DFT results

crystal & symmetry & theory & result \\
\hline
SrPtAl$_{2}$ & R$\bar{3}$m & PBEsol & ρ$_{0λ}$ averaged over transport directions 13.50 10⁻¹⁶ Ω m²; bulk resistivity × MFP, basal plane 10.79 10⁻¹⁶ Ω m²; bulk resistivity × MFP, c direction 27.23 10⁻¹⁶ Ω m²; ν (Hill average) 0.265; polycrystalline longitudinal sound velocity 4.290 km/s; aggregate shear-wave velocity V$_{S}$ 2.426 km/s \\
YScO$_{3}$ & Imma & LDA & volume 12 Å³/atom \\